DFT results

Crystal  Symmetry  Case  Method  Remark  Result
ScZrTi2P2(100) surface  I4mm  5.5 Å film  r²SCAN  -  mean distance to the closest neighbouring atom 2.605 angstrom; height difference between the highest and lowest nuclei in the film 4.037 angstrom; shortest interatomic contact 2.560 angstrom
Ca2N  -  (11-20) film, about 7 Å thick, with Mg for the outermost Ca  PBEsol  -  mean distance to the closest neighbouring atom 2.083 angstrom; thickness between the outermost atoms 4.705 angstrom; separation between a replacement atom and the closest atom in the rest of the thin film 1.996 angstrom
CaHfN2(11-20) surface  R-3m  11.4 Å film  r²SCAN  -  mean distance to the closest neighbouring atom 2.208 angstrom; height difference between the highest and lowest nuclei in the film 10.09 angstrom; shortest interatomic contact 2.050 angstrom
MgPdF4(010) surface  Cmmm  10.0 Å film  r²SCAN  -  mean distance to the closest neighbouring atom 2.013 angstrom; height difference between the highest and lowest nuclei in the film 8.815 angstrom; shortest interatomic contact 1.924 angstrom
Cd2Hg2STe3  R3m  (11-20) surface, 6.7 Å film  r²SCAN  -  mean distance to the closest neighbouring atom 2.683 angstrom; height difference between the highest and lowest nuclei in the film 5.133 angstrom; shortest interatomic contact 2.482 angstrom
RuFeRhGa(110) surface  F-43m  6.3 Å film  PBEsol  -  mean distance to the closest neighbouring atom 2.518 angstrom; height difference between the highest and lowest nuclei in the film 4.486 angstrom; shortest interatomic contact 2.474 angstrom
V4Ru4Ni5(101) surface  I4/m  10.4 Å film  r²SCAN  -  mean distance to the closest neighbouring atom 2.366 angstrom; height difference between the highest and lowest nuclei in the film 9.693 angstrom; shortest interatomic contact 2.208 angstrom
Pd3Cu  -  (0001)-oriented film, about 9 Å thick, with Au for the outermost Cu  PBEsol  -  mean distance to the closest neighbouring atom 2.670 angstrom; thickness between the outermost atoms 7.017 angstrom; separation between a replacement atom and the closest atom in the rest of the thin film 2.687 angstrom
LaHg2  P6/mmm  (11-20) surface, 12.5 Å film  r²SCAN  -  mean distance to the closest neighbouring atom 3.071 angstrom; height difference between the highest and lowest nuclei in the film 10.53 angstrom; shortest interatomic contact 2.851 angstrom
MnCO3(001) surface  P2/c  11.6 Å film  HSE06  not the ground state  mean distance to the closest neighbouring atom 1.448 angstrom; height difference between the highest and lowest nuclei in the film 10.30 angstrom; shortest interatomic contact 1.257 angstrom
Mg2YAs2(11-20) surface  P-3m1  10.7 Å film  r²SCAN  -  mean distance to the closest neighbouring atom 2.677 angstrom; height difference between the highest and lowest nuclei in the film 8.850 angstrom; shortest interatomic contact 2.580 angstrom
Pt3SSe3Te2(010) surface  Cm  3.9 Å film  PBEsol  -  mean distance to the closest neighbouring atom 2.390 angstrom; height difference between the highest and lowest nuclei in the film 6.135 angstrom; shortest interatomic contact 2.271 angstrom
MgZr3(100) surface  Pmmn  10.3 Å film  r²SCAN  -  mean distance to the closest neighbouring atom 3.001 angstrom; height difference between the highest and lowest nuclei in the film 7.873 angstrom; shortest interatomic contact 2.901 angstrom
Y5AuTe4(001) surface  I4/m  9.1 Å film  r²SCAN  -  mean distance to the closest neighbouring atom 2.929 angstrom; height difference between the highest and lowest nuclei in the film 6.526 angstrom; shortest interatomic contact 2.750 angstrom
YNbSi(100) surface  I4/mmm  3.9 Å film  r²SCAN  -  mean distance to the closest neighbouring atom 2.671 angstrom; height difference between the highest and lowest nuclei in the film 2.239 angstrom; shortest interatomic contact 2.571 angstrom
NbCo5(100) surface  Cmmm  5.3 Å film  r²SCAN  -  mean distance to the closest neighbouring atom 2.471 angstrom; height difference between the highest and lowest nuclei in the film 3.804 angstrom; shortest interatomic contact 2.370 angstrom
Ir2Ni(001) surface  Pnma  11.8 Å film  r²SCAN  -  mean distance to the closest neighbouring atom 2.548 angstrom; height difference between the highest and lowest nuclei in the film 10.32 angstrom; shortest interatomic contact 2.496 angstrom
GdBiO4(001) surface  P21/c  3.9 Å film  PBEsol  -  mean distance to the closest neighbouring atom 2.079 angstrom; height difference between the highest and lowest nuclei in the film 3.256 angstrom; shortest interatomic contact 2.000 angstrom
ordered Cd0.8Zn0.2S(11-20) surface  R3m  4.0 Å film  HSE06  -  mean distance to the closest neighbouring atom 2.400 angstrom; height difference between the highest and lowest nuclei in the film 2.455 angstrom; shortest interatomic contact 2.256 angstrom
YO2(010) surface  C2/m  9.3 Å film  HSE06  -  mean distance to the closest neighbouring atom 1.938 angstrom; height difference between the highest and lowest nuclei in the film 7.421 angstrom; shortest interatomic contact 1.440 angstrom
CuIrS2  -  (11-20) film, about 14 Å thick (on the ordered crystal's own axes), with Rh for the outermost Ir  PBEsol  -  mean distance to the closest neighbouring atom 2.175 angstrom; thickness between the outermost atoms 12.28 angstrom; separation between a replacement atom and the closest atom in the rest of the thin film 2.238 angstrom
BaAu2InSn(100) surface  I-4m2  9.3 Å film  r²SCAN  -  mean distance to the closest neighbouring atom 2.912 angstrom; height difference between the highest and lowest nuclei in the film 7.404 angstrom; shortest interatomic contact 2.745 angstrom
Mg3Au2Zn4(010) surface  C2/m  8.5 Å film  r²SCAN  -  mean distance to the closest neighbouring atom 2.617 angstrom; height difference between the highest and lowest nuclei in the film 6.567 angstrom; shortest interatomic contact 2.436 angstrom
WPt5(10-10) surface  R32  8.3 Å film  PBEsol  -  mean distance to the closest neighbouring atom 2.605 angstrom; height difference between the highest and lowest nuclei in the film 6.862 angstrom; shortest interatomic contact 2.484 angstrom